Computed values

Task: estimate the r2SCAN meta-GGA result for the (101) surface of EuBi2S4 [Pnma, no. 62] (outermost layer 2 S, subsurface Bi and Eu).
Answer: work function 4.8 eV

Task: estimate the r2SCAN+rVV10 result for the (110) surface of rocksalt holmium polonide (outermost layer HoPo, subsurface HoPo).
Answer: work function 3.2 eV

Q: What does r2SCAN meta-GGA give for the (10-10) surface of YbZnIn [P6_3/mmc, no. 194] (outermost layer ZnIn, subsurface 2 Yb)?
A: The work function is 4.5 eV.

Task: estimate the r2SCAN meta-GGA result for the (10-10) surface of Co3GaGe2 [P6/mmm, no. 191] (outermost layer CoGa, subsurface Ge).
Answer: work function 4.5 eV

Q: What does r2SCAN+rVV10 give for the (10-10) surface of BaPtSb [P-6m2] (ending in half a plane of Ba over Sb)?
A: The work function is 2.7 eV.

Task: estimate the r2SCAN meta-GGA result for the (100) surface of Pt8In2As [P4/mmm, no. 123] (outermost layer Pt5As, subsurface Pt3In2).
Answer: work function 5.3 eV

Task: estimate the r2SCAN meta-GGA result for the (110) surface of Ca13Al14 [C2/m] (ending in half a plane of CaAl2 over Ca).
Answer: work function 2.8 eV

Q: What does r2SCAN meta-GGA give for the (221) surface of Cr2IrB2 [Pnnm, no. 58] (outermost layer Cr2B2, subsurface Ir)?
A: The work function is 4.8 eV.

When ZrC (Fm-3m) is measured, the work function is 3.8 eV.
Q: What does r2SCAN meta-GGA give for the (100) surface of B1 zirconium carbide (outermost layer ZrC, subsurface ZrC)?
A: The work function is 4.1 eV.

Q: What does r2SCAN meta-GGA give for the (10-11) surface of Sc4PtAg2In [R-3m, no. 166] (outermost layer Sc, subsurface Ag, Sc and Pt)?
A: The work function is 3.4 eV.

Task: estimate the r2SCAN meta-GGA result for the (100) surface of spinel titanium disulfide (outermost layer TiS2, subsurface TiS2).
Answer: work function 6.0 eV

Task: estimate the r2SCAN meta-GGA result for the (001) surface of Sc2Mo3Si4 [Pnma] (ending in Sc2Mo2 over Si).
Answer: work function 3.7 eV

Q: What does r2SCAN meta-GGA give for the (100) surface of LaAg8Al4 [I4/mmm, no. 139] (outermost layer LaAg4, subsurface Ag)?
A: The work function is 3.7 eV.

Task: estimate the r2SCAN meta-GGA result for the (10-2) surface of molybdenum sesquisulfide (Mo2S3) [P2_1/m, no. 11] (outermost layer S, subsurface Mo (out of MoS) and S).
Answer: work function 4.9 eV

Q: What does r2SCAN meta-GGA give for the (101) surface of Ti3Pt4Bi2Sb2 [I-42m] (ending in Pt over Sb)?
A: The work function is 4.4 eV.

Task: estimate the r2SCAN meta-GGA result for the (110) surface of EuF2 [Fm-3m] (ending in half a plane of EuF2 over EuF2).
Answer: work function 2.0 eV